Relaxed structures from a DFT study of Mg on Si's site at the C core of the Frank partial of vacancy type in SiC (P63mc)

They can include metastable forms and reference structures, such as a clean host or a free molecule. Learned potentials proposed many of the starting structures, and made any amorphous part.

The defect in the dipole's cell (C360MgSi359, charge +2), relaxed in r2SCAN:
720
Lattice="15.9459 -19.0004 0.0069 16.0182 19.0004 0.1043 0 0 12.3107" pbc="T T T"
Si 19.479 -8.424 0.047
Si 16.002 -5.935 0.047
Si 12.601 -3.369 0.05
Si 21.261 -10.863 0.052
C 21.259 -8.983 0.053
C 19.493 -6.54 0.06
Si 21.248 -5.86 0.066
C 16.055 -4.065 0.073
C 21.266 -3.996 0.082
Si 17.818 -3.439 0.086
C 17.894 -1.566 0.122
C 12.765 -1.541 0.107
Si 11.082 -0.909 0.112
Si 16.16 -0.942 0.119
Si 21.37 -0.912 0.134
C 16.126 0.924 0.148
Si 14.393 1.541 0.145
C 8.973 2.849 0.109
Si 5.354 3.022 0.061
C 14.287 3.399 0.121
C 19.488 3.421 0.133
Si 10.734 3.745 0.115
Si 21.245 3.989 0.131
Si 16.031 4.053 0.121
C 10.686 5.597 0.095
Si 7.106 5.774 0.072
C 21.271 5.85 0.096
C 16.007 5.926 0.102
Si 12.46 6.373 0.096
Si 17.77 6.571 0.1
C 7.126 7.669 0.062
C 12.471 8.248 0.082
Si 10.665 8.685 0.076
Si 15.994 9.077 0.08
C 11.064 0.885 0.171
Si 9.27 1.017 0.242
Si 19.542 1.551 0.194
C 21.276 0.916 0.282
C 8.06 -3.35 1.343
C 25.257 0.462 1.346
Si 8 -5.261 1.43
C 16.761 -16.745 1.517
C 13.226 -14.039 1.514
Si 15.021 -13.485 1.534
C 9.73 -11.107 1.513
Si 13.287 -10.831 1.536
C 13.277 -8.941 1.544
C 7.952 -8.4 1.488
Si 11.529 -8.171 1.524
C 11.547 -6.29 1.528
C 6.188 -5.671 1.478
Si 9.896 -3.102 1.536
C 2.627 -2.92 1.473
Si 4.446 -2.277 1.464
Si 24.236 -1.104 1.533
C 4.301 -0.406 1.492
Si 0.751 0.329 1.488
Mg 6.222 0.46 1.538
Si 27.178 0.529 1.49
Si 2.633 2.902 1.535
C 18.603 -14.178 1.559
Si 20.383 -13.469 1.583
C 15.042 -11.569 1.551
C 20.396 -11.556 1.589
Si 18.602 -10.977 1.574
C 18.604 -9.084 1.581
C 23.931 -8.742 1.599
Si 16.837 -8.454 1.571
Si 22.126 -8.295 1.596
C 16.859 -6.567 1.586
C 22.129 -6.431 1.603
Si 13.366 -5.854 1.564
Si 18.625 -5.934 1.6
Si 23.876 -5.707 1.596
C 18.664 -4.062 1.622
C 13.432 -4.003 1.594
C 23.855 -3.888 1.592
Si 15.215 -3.429 1.615
Si 20.413 -3.402 1.627
Si 25.507 -2.976 1.59
C 29.112 -2.936 1.574
C 10.106 -1.276 1.648
C 30.871 -0.306 1.573
C 27.357 2.518 1.574
C 6.323 2.579 1.57
Si 29.175 3.026 1.597
Si 8.001 3.365 1.625
Si 23.872 3.797 1.572
C 8.041 5.253 1.617
C 23.928 5.643 1.584
C 13.366 5.831 1.639
C 18.637 5.931 1.642
Si 25.749 5.995 1.602
Si 9.777 6.111 1.628
Si 15.125 6.533 1.638
Si 20.413 6.507 1.632
C 9.803 7.986 1.616
Si 7.986 8.385 1.603
C 15.124 8.418 1.622
C 20.418 8.39 1.614
Si 23.994 8.71 1.6
Si 13.333 8.94 1.619
Si 18.658 9.079 1.618
C 13.325 10.837 1.603
C 18.649 10.981 1.604
Si 11.517 11.299 1.597
Si 22.212 11.408 1.598
Si 16.862 11.631 1.602
C 11.503 13.212 1.587
C 16.847 13.549 1.589
Si 13.223 14.086 1.583
Si 18.642 14.172 1.587
Si 14.968 16.754 1.574
C 15.309 -1.563 1.655
C 20.505 -1.542 1.666
Si 13.59 -0.935 1.66
Si 18.749 -0.937 1.666
C 13.563 0.909 1.689
C 18.697 0.927 1.72
Si 11.827 1.487 1.707
Si 16.963 1.559 1.69
C 11.667 3.299 1.66
C 16.891 3.435 1.663
C 22.086 3.359 1.675
Si 13.408 3.982 1.657
Si 18.64 4.055 1.667
C 8.895 -0.359 1.762
Si 22.167 1.515 1.861
C 7.719 -0.735 2.404
Si 24.475 1.274 2.83
Si 7.29 -2.586 2.89
C 14.027 -16.691 3.031
Si 8.861 -7.879 3.024
C 8.861 -5.982 2.992
Si 5.339 -4.939 3.015
C 5.405 -2.96 2.991
C 1.672 -0.316 3.04
Si 3.503 0.314 3.011
Si 15.852 -16.09 3.053
C 15.903 -14.166 3.073
Si 17.696 -13.538 3.094
Si 12.375 -13.303 3.054
C 17.716 -11.624 3.109
C 12.384 -11.391 3.071
Si 15.941 -10.966 3.094
Si 21.262 -10.863 3.134
Si 10.639 -10.585 3.055
C 15.944 -9.074 3.104
C 21.259 -8.983 3.132
C 10.612 -8.695 3.058
Si 14.19 -8.377 3.09
Si 19.479 -8.424 3.125
Si 24.806 -8.036 3.139
C 14.217 -6.5 3.103
C 19.493 -6.54 3.137
C 24.809 -6.168 3.134
Si 16.001 -5.935 3.125
Si 21.248 -5.86 3.144
Si 10.693 -5.618 3.067
Si 26.53 -5.268 3.132
C 10.757 -3.755 3.098
Si 12.593 -3.37 3.135
Si 23.003 -3.314 3.129
C 26.5 -3.34 3.127
Si 28.16 -2.335 3.108
C 23.165 -1.418 3.103
C 28.051 -0.272 3.055
Si 29.94 0.355 3.103
C 3.565 2.261 3.068
Si 5.359 3.016 3.08
C 24.691 3.091 3.092
Si 26.536 3.321 3.119
C 5.351 4.945 3.136
C 26.596 5.242 3.14
Si 7.107 5.772 3.147
Si 23.071 6.324 3.133
C 7.126 7.668 3.145
C 23.076 8.198 3.138
Si 21.323 8.951 3.148
C 10.669 10.562 3.139
C 21.312 10.845 3.138
C 15.98 10.979 3.144
Si 14.18 11.551 3.139
Si 19.55 11.59 3.14
C 14.154 13.491 3.125
C 19.551 13.519 3.127
Si 15.934 14.186 3.124
C 15.904 16.116 3.115
Si 17.724 16.753 3.114
C 16.055 -4.065 3.151
C 21.266 -3.996 3.159
Si 17.817 -3.439 3.164
C 17.893 -1.566 3.2
C 12.736 -1.54 3.2
Si 11.041 -0.92 3.219
Si 16.159 -0.941 3.197
Si 21.37 -0.912 3.211
C 10.994 0.872 3.244
C 16.126 0.924 3.225
Si 14.394 1.541 3.22
C 8.948 2.835 3.175
C 14.287 3.399 3.198
C 19.488 3.421 3.21
Si 10.725 3.738 3.188
Si 21.245 3.989 3.209
Si 16.031 4.054 3.198
C 10.68 5.593 3.171
C 21.271 5.85 3.173
C 16.006 5.926 3.18
Si 12.457 6.37 3.174
Si 17.77 6.571 3.177
C 12.47 8.247 3.161
C 17.77 8.464 3.159
Si 10.665 8.685 3.153
Si 15.994 9.077 3.159
Si 19.542 1.551 3.271
C 21.276 0.916 3.359
Si 9.177 0.994 3.358
C 25.257 0.462 4.424
Si 8.004 -5.292 4.521
C 8.062 -3.407 4.452
C 2.646 -2.887 4.548
Si 4.478 -2.294 4.536
C 16.761 -16.744 4.593
C 18.601 -14.18 4.636
C 13.226 -14.04 4.592
Si 15.021 -13.485 4.611
C 15.042 -11.57 4.628
C 9.731 -11.108 4.591
Si 13.287 -10.832 4.614
C 13.277 -8.942 4.622
Si 16.837 -8.454 4.649
C 7.953 -8.4 4.566
Si 11.529 -8.173 4.603
C 11.548 -6.293 4.609
Si 13.366 -5.855 4.642
C 6.185 -5.681 4.557
Si 9.874 -3.083 4.636
Si 24.236 -1.103 4.611
C 4.423 -0.329 4.597
Si 0.745 0.331 4.562
Si 27.178 0.53 4.568
Si 2.631 2.901 4.6
Si 23.872 3.797 4.65
Si 20.376 -13.462 4.661
C 20.393 -11.553 4.672
Si 18.6 -10.975 4.653
C 18.603 -9.084 4.659
C 23.932 -8.743 4.678
Si 22.126 -8.295 4.673
C 16.859 -6.567 4.663
C 22.129 -6.431 4.681
Si 18.625 -5.934 4.678
Si 23.876 -5.707 4.674
C 18.664 -4.063 4.699
C 13.432 -4.004 4.674
C 23.855 -3.888 4.669
Si 15.214 -3.43 4.693
Si 20.413 -3.402 4.705
Si 25.507 -2.975 4.667
C 29.113 -2.936 4.652
C 15.305 -1.563 4.732
C 20.505 -1.542 4.743
Si 13.586 -0.935 4.739
Si 18.749 -0.937 4.743
C 30.869 -0.305 4.652
C 6.29 2.368 4.656
C 27.357 2.518 4.651
Si 29.175 3.026 4.674
Si 8.016 3.318 4.71
C 11.663 3.296 4.732
C 16.892 3.435 4.74
Si 13.407 3.981 4.732
Si 18.64 4.055 4.744
C 8.02 5.214 4.695
C 23.928 5.643 4.662
C 13.365 5.829 4.716
C 18.637 5.931 4.719
Si 25.749 5.995 4.68
Si 9.775 6.098 4.705
Si 15.125 6.533 4.716
Si 20.413 6.507 4.71
C 9.799 7.977 4.694
Si 7.985 8.384 4.681
C 15.124 8.418 4.7
C 20.418 8.391 4.691
Si 23.995 8.709 4.678
Si 13.333 8.939 4.696
Si 18.658 9.078 4.694
C 13.325 10.838 4.681
C 18.65 10.981 4.681
Si 11.517 11.299 4.676
Si 22.209 11.403 4.676
Si 16.866 11.635 4.679
C 11.504 13.212 4.665
C 16.855 13.56 4.666
Si 13.223 14.087 4.66
Si 18.652 14.18 4.662
Si 14.968 16.755 4.65
C 10.015 -1.238 4.783
Si 6.109 0.45 4.832
C 13.554 0.909 4.755
C 18.698 0.927 4.797
Si 11.815 1.484 4.775
Si 16.964 1.56 4.766
C 22.086 3.36 4.753
C 8.815 -0.199 4.945
Si 22.167 1.515 4.938
C 7.462 -0.702 5.244
Si 7.227 -2.588 5.914
Si 24.475 1.274 5.907
C 14.027 -16.691 6.108
Si 15.851 -16.089 6.13
Si 12.375 -13.303 6.131
C 12.384 -11.392 6.148
Si 10.639 -10.587 6.133
C 10.613 -8.698 6.136
Si 8.863 -7.885 6.106
C 8.865 -5.992 6.076
Si 10.694 -5.617 6.144
Si 5.332 -4.956 6.093
C 5.379 -2.981 6.069
C 1.674 -0.315 6.108
C 28.051 -0.272 6.133
Si 3.47 0.336 6.128
C 15.902 -14.167 6.151
Si 17.694 -13.539 6.171
C 17.714 -11.625 6.186
Si 15.94 -10.967 6.172
Si 21.262 -10.864 6.211
C 15.945 -9.074 6.182
C 21.261 -8.984 6.21
Si 14.19 -8.378 6.167
Si 19.48 -8.425 6.202
Si 24.806 -8.037 6.216
C 14.218 -6.501 6.181
C 19.494 -6.541 6.215
C 24.809 -6.168 6.212
Si 16.002 -5.936 6.203
Si 21.249 -5.86 6.221
Si 26.53 -5.268 6.21
C 16.056 -4.066 6.229
C 21.267 -3.996 6.237
C 10.757 -3.75 6.175
Si 12.594 -3.368 6.214
Si 17.818 -3.439 6.242
Si 23.003 -3.314 6.206
C 26.501 -3.34 6.205
Si 28.16 -2.335 6.185
C 23.165 -1.418 6.18
Si 29.939 0.356 6.181
C 3.549 2.266 6.154
Si 5.331 3.002 6.185
C 24.69 3.092 6.17
Si 26.535 3.321 6.197
C 5.355 4.92 6.196
C 26.596 5.242 6.217
C 10.682 5.593 6.249
Si 7.107 5.762 6.226
Si 23.071 6.323 6.211
C 7.126 7.659 6.22
C 12.469 8.247 6.238
C 23.076 8.197 6.216
C 17.77 8.464 6.237
Si 10.663 8.682 6.231
Si 21.323 8.95 6.227
Si 15.994 9.078 6.236
C 10.669 10.56 6.216
C 21.311 10.844 6.217
C 15.981 10.982 6.221
Si 14.181 11.551 6.216
Si 19.547 11.587 6.218
C 14.156 13.493 6.202
C 19.546 13.516 6.205
Si 15.936 14.188 6.202
C 15.908 16.119 6.191
Si 17.726 16.755 6.193
C 17.893 -1.566 6.276
C 12.736 -1.538 6.279
Si 11.043 -0.912 6.302
Si 16.159 -0.941 6.273
Si 21.37 -0.912 6.288
C 11.049 0.883 6.338
C 16.124 0.924 6.298
Si 14.391 1.542 6.293
Si 19.542 1.551 6.348
C 8.963 2.838 6.261
C 14.286 3.4 6.273
C 19.488 3.421 6.288
Si 10.735 3.743 6.269
Si 21.245 3.989 6.287
Si 16.031 4.054 6.275
C 21.271 5.85 6.251
C 16.007 5.926 6.257
Si 12.459 6.372 6.252
Si 17.77 6.571 6.255
C 21.276 0.917 6.437
Si 9.259 1.013 6.422
C 8.046 -3.372 7.506
C 25.256 0.463 7.501
C 7.952 -8.403 7.645
C 6.185 -5.68 7.634
Si 8 -5.276 7.589
C 2.64 -2.889 7.626
Si 4.465 -2.3 7.617
Si 0.748 0.334 7.645
Si 6.142 0.426 7.639
Si 27.177 0.53 7.645
C 16.758 -16.743 7.673
C 18.6 -14.179 7.714
C 13.225 -14.04 7.67
Si 15.02 -13.485 7.689
Si 20.379 -13.476 7.739
C 15.041 -11.57 7.706
C 20.396 -11.564 7.745
C 9.73 -11.109 7.668
Si 18.601 -10.98 7.73
Si 13.286 -10.832 7.692
C 18.605 -9.087 7.736
C 13.277 -8.942 7.7
Si 16.838 -8.455 7.726
Si 11.529 -8.172 7.68
C 16.861 -6.569 7.741
C 11.549 -6.292 7.685
Si 13.367 -5.854 7.719
C 23.854 -3.888 7.747
Si 9.867 -3.08 7.707
Si 25.506 -2.975 7.745
C 29.114 -2.935 7.729
Si 24.236 -1.103 7.688
C 4.417 -0.329 7.662
C 30.874 -0.305 7.728
C 6.29 2.371 7.726
C 27.357 2.518 7.729
Si 2.62 2.907 7.691
Si 23.871 3.797 7.728
C 23.928 5.643 7.74
C 11.504 13.212 7.742
C 16.853 13.56 7.744
Si 13.224 14.087 7.738
Si 18.65 14.177 7.742
Si 14.97 16.755 7.729
C 23.932 -8.745 7.755
Si 22.127 -8.295 7.751
C 22.129 -6.431 7.758
Si 18.626 -5.934 7.755
Si 23.876 -5.706 7.751
C 18.665 -4.063 7.776
C 13.434 -4.003 7.75
Si 15.216 -3.43 7.77
Si 20.414 -3.402 7.782
C 15.31 -1.563 7.808
C 20.506 -1.542 7.82
Si 13.592 -0.933 7.815
Si 18.751 -0.937 7.82
C 13.574 0.911 7.838
Si 16.963 1.56 7.841
Si 29.174 3.026 7.752
Si 8.02 3.321 7.789
C 11.671 3.304 7.812
C 16.891 3.435 7.817
C 22.086 3.359 7.831
Si 13.412 3.985 7.81
Si 18.64 4.055 7.822
C 8.019 5.214 7.773
C 13.368 5.833 7.793
C 18.637 5.931 7.797
Si 25.749 5.994 7.758
Si 9.776 6.098 7.784
Si 15.127 6.535 7.793
Si 20.413 6.507 7.788
C 9.798 7.976 7.771
Si 7.984 8.381 7.759
C 15.125 8.42 7.777
C 20.418 8.39 7.77
Si 23.994 8.707 7.756
Si 13.333 8.94 7.774
Si 18.658 9.078 7.773
C 13.325 10.838 7.758
C 18.649 10.98 7.759
Si 11.517 11.298 7.753
Si 22.211 11.402 7.754
Si 16.865 11.634 7.757
C 10.012 -1.238 7.857
C 18.698 0.927 7.873
Si 11.844 1.494 7.86
C 8.81 -0.23 7.98
Si 22.166 1.515 8.016
C 7.478 -0.687 8.321
Si 7.226 -2.563 8.993
Si 24.474 1.274 8.986
C 8.863 -5.983 9.147
C 5.378 -2.974 9.143
C 14.026 -16.691 9.186
Si 15.849 -16.089 9.212
C 15.901 -14.166 9.229
Si 12.375 -13.303 9.209
C 12.384 -11.391 9.226
Si 15.939 -10.967 9.25
Si 10.639 -10.586 9.21
C 10.612 -8.696 9.213
Si 14.191 -8.378 9.245
Si 8.862 -7.88 9.181
Si 10.693 -5.613 9.219
Si 5.333 -4.951 9.172
C 10.755 -3.746 9.246
C 1.683 -0.314 9.183
C 28.05 -0.272 9.209
Si 3.488 0.34 9.211
C 3.55 2.265 9.231
C 24.69 3.092 9.248
Si 17.693 -13.539 9.251
C 17.714 -11.625 9.263
Si 21.262 -10.863 9.286
C 15.945 -9.075 9.259
C 21.261 -8.984 9.285
Si 19.48 -8.425 9.28
Si 24.806 -8.037 9.293
C 14.219 -6.502 9.258
C 19.494 -6.541 9.293
C 24.809 -6.168 9.289
Si 16.003 -5.936 9.28
Si 21.249 -5.86 9.299
Si 26.53 -5.268 9.287
C 16.058 -4.066 9.305
C 21.266 -3.996 9.314
Si 12.593 -3.367 9.287
Si 17.82 -3.439 9.319
Si 23.003 -3.314 9.284
C 26.5 -3.34 9.282
Si 28.16 -2.335 9.263
C 12.739 -1.536 9.35
C 23.165 -1.418 9.258
Si 16.165 -0.941 9.349
Si 29.937 0.356 9.258
C 8.963 2.84 9.337
Si 5.334 2.985 9.268
Si 26.535 3.321 9.275
Si 10.737 3.745 9.346
C 5.358 4.912 9.272
C 26.596 5.242 9.296
C 10.682 5.595 9.327
Si 7.107 5.761 9.306
C 21.271 5.85 9.329
C 16.008 5.926 9.335
Si 23.071 6.323 9.289
Si 12.46 6.373 9.33
Si 17.771 6.571 9.333
C 7.126 7.659 9.297
C 12.47 8.248 9.315
C 23.076 8.197 9.294
C 17.77 8.464 9.315
Si 10.663 8.682 9.309
Si 21.323 8.951 9.305
Si 15.995 9.078 9.313
C 10.669 10.56 9.293
C 21.311 10.845 9.295
C 15.981 10.982 9.298
Si 14.181 11.552 9.294
Si 19.547 11.588 9.296
C 14.156 13.493 9.28
C 19.546 13.517 9.283
Si 15.936 14.189 9.281
C 15.908 16.12 9.27
Si 17.725 16.756 9.275
C 17.898 -1.567 9.352
Si 11.046 -0.908 9.375
Si 21.37 -0.912 9.366
C 11.049 0.887 9.403
C 16.132 0.924 9.378
Si 14.402 1.544 9.373
Si 19.54 1.551 9.426
C 14.29 3.401 9.352
C 19.487 3.421 9.366
Si 21.245 3.989 9.364
Si 16.033 4.055 9.353
C 21.275 0.916 9.515
Si 9.255 1.017 9.511
C 8.052 -3.375 10.572
C 25.257 0.462 10.579
C 16.76 -16.744 10.75
C 13.226 -14.04 10.748
C 9.73 -11.108 10.746
C 7.953 -8.399 10.722
C 6.186 -5.677 10.712
Si 8.003 -5.273 10.664
C 2.64 -2.888 10.705
Si 4.467 -2.295 10.698
C 4.416 -0.326 10.74
Si 0.742 0.331 10.721
Si 27.178 0.529 10.723
C 18.601 -14.179 10.79
Si 15.021 -13.485 10.768
Si 20.376 -13.464 10.811
C 15.042 -11.57 10.784
C 20.393 -11.554 10.815
Si 18.6 -10.976 10.805
Si 13.287 -10.832 10.769
C 18.603 -9.084 10.814
C 13.278 -8.942 10.777
C 23.932 -8.743 10.831
Si 16.837 -8.454 10.804
Si 22.126 -8.295 10.828
Si 11.529 -8.173 10.756
C 16.86 -6.567 10.819
C 22.129 -6.431 10.836
C 11.549 -6.294 10.758
Si 13.368 -5.855 10.794
Si 18.625 -5.934 10.833
Si 23.876 -5.707 10.829
C 13.436 -4.005 10.823
C 23.854 -3.888 10.824
Si 15.218 -3.43 10.845
Si 9.87 -3.069 10.778
Si 25.507 -2.975 10.822
C 29.112 -2.936 10.807
Si 24.236 -1.103 10.766
C 30.868 -0.305 10.801
Si 6.122 0.433 10.843
C 6.292 2.364 10.804
C 27.357 2.518 10.807
Si 2.629 2.902 10.778
Si 29.174 3.026 10.83
Si 23.871 3.797 10.805
C 23.928 5.643 10.818
Si 25.749 5.995 10.836
C 9.799 7.977 10.85
Si 7.985 8.384 10.836
C 20.418 8.391 10.848
Si 23.995 8.71 10.834
C 13.325 10.838 10.835
C 18.649 10.98 10.837
Si 11.517 11.299 10.83
Si 22.211 11.406 10.832
Si 16.865 11.634 10.835
C 11.504 13.212 10.82
C 16.853 13.559 10.822
Si 13.223 14.086 10.816
Si 18.65 14.179 10.822
Si 14.968 16.754 10.807
C 18.664 -4.063 10.854
Si 20.413 -3.402 10.86
C 15.317 -1.564 10.881
C 20.505 -1.543 10.899
C 10.027 -1.227 10.922
Si 13.603 -0.934 10.885
Si 18.75 -0.937 10.899
C 13.576 0.911 10.913
Si 11.844 1.495 10.934
Si 16.963 1.56 10.922
Si 8.024 3.318 10.873
C 11.672 3.305 10.89
C 16.891 3.435 10.896
C 22.086 3.359 10.908
Si 13.412 3.985 10.888
Si 18.64 4.055 10.9
C 8.02 5.214 10.851
C 13.369 5.833 10.871
C 18.637 5.931 10.875
Si 9.776 6.099 10.864
Si 15.127 6.534 10.871
Si 20.413 6.507 10.866
C 15.125 8.419 10.855
Si 13.333 8.94 10.851
Si 18.658 9.078 10.851
C 18.698 0.927 10.954
C 8.834 -0.171 11.064
Si 22.166 1.515 11.094
C 7.458 -0.674 11.364
Si 7.222 -2.552 12.04
Si 24.475 1.274 12.063
C 8.863 -5.979 12.225
Si 5.332 -4.943 12.248
C 5.376 -2.976 12.22
C 1.658 -0.316 12.248
C 14.027 -16.691 12.264
Si 15.852 -16.09 12.289
C 15.903 -14.166 12.307
Si 17.697 -13.538 12.329
Si 12.375 -13.303 12.287
C 17.716 -11.624 12.341
C 12.384 -11.391 12.304
Si 15.941 -10.966 12.327
Si 10.639 -10.584 12.288
C 15.944 -9.074 12.337
C 10.612 -8.694 12.29
Si 14.19 -8.377 12.322
Si 8.861 -7.877 12.259
C 14.217 -6.5 12.336
Si 10.696 -5.618 12.291
C 10.764 -3.756 12.311
Si 28.16 -2.335 12.341
C 23.165 -1.418 12.336
C 28.051 -0.272 12.288
Si 3.477 0.314 12.316
Si 29.941 0.355 12.336
C 3.56 2.264 12.314
C 24.69 3.091 12.325
C 5.349 4.949 12.332
C 15.903 16.115 12.347
Si 24.806 -8.036 12.371
C 24.809 -6.168 12.367
Si 26.53 -5.268 12.365
Si 23.003 -3.314 12.362
C 26.5 -3.34 12.36
Si 26.536 3.321 12.352
C 26.596 5.242 12.373
Si 23.071 6.324 12.366
C 23.076 8.198 12.371
C 17.77 8.464 12.393
Si 21.323 8.952 12.383
C 10.669 10.562 12.37
C 21.312 10.846 12.373
C 15.98 10.979 12.375
Si 14.18 11.55 12.371
Si 19.548 11.589 12.373
C 14.154 13.491 12.357
C 19.546 13.515 12.36
Si 15.934 14.186 12.359
Si 17.721 16.753 12.357
